Calculations on a 2D slab of ordered PtS0.25Se1.75 with DFT-PBE yield an a of 6.451 Å, a cell length b of 7.450 Å and a thickness excluding van der Waals radii of 2.655 Å.
With DFT-PBE, we obtain for LiAgCl2(10-10) surface (R-3m) (d_slab = 8.6 Å) an IP of 5.87 eV.
With RPBE, we obtain for cadmium selenide(110) surface (Fm-3m) (d_slab = 4.0 Å) (remark: doubtful: it includes the strain energy of another functional's geometry) a specific surface energy of 0.23 J m-2.
Calculations on an indium dopant on a lead site in galena (lead(II) sulfide) (25% In doping) with DFT-PBE yield an a of 5.952 Å, an average nearest-neighbor distance at the 6-coordinate dopant site of 2.976 Å and a volumetric strain based on volume per atom of -2.757 %.
Calculations on Ti4Pt4Sn3Pb (P-43m) with r2SCANh (remark: doubtful: it includes the strain energy of another functional's geometry) yield a mixing enthalpy with respect to F-43m TiPtSn and F-43m TiPtPb of -0.343 meV/atom.
Calculations on a sheet of ZnCl2 (P42/nmc) (2 layers) with vdW-DF-cx yield an energy of cleavage of 0.26 J m-2.
With PET-OMat-S (machine-learned potential), we obtain for the neutral sulfur vacancy in germanium disulfide (I-42d) (Ge-rich environment, 24 atoms per supercell) a defect formation energy of 0.84 eV.
Calculations on a sheet of TiS2 (P-3m1) (5 layers) with DFT-r2SCAN (remark: doubtful) yield a vacuum work function of 5.94 eV.
Calculations on the neutral nitrogen self-interstitial in Ti2ZrN3 (P-3m1) (calculated in a cell of 24 atoms) with DFT (LDA) yield a N(E) within ~0.4 eV of EF of 0.351 states/eV per atom.
Calculations on the (11-20) surface of InGaN2 (P3m1) (6.7 Å film) with DFT-PBEsol yield an average distance from each atom to its closest neighbor of 1.941 Å, a slab thickness between the outermost nuclei of 5.335 Å and a shortest interatomic distance d_min of 1.849 Å.
With DFT-r2SCAN, we obtain for CoRuMo2 (P4/mmm) a N(E) within ~0.4 eV of EF of 0.873 states/eV per atom.
Calculations on the (0001) surface of hexagonal-diamond Ge (P63/mmc) (13.4 Å film, hydrogen-capped) with PET-OMAD-S (machine-learned potential) yield an E_surf with the bulk solid and H2 molecules as reference states of 0.270 J m-2.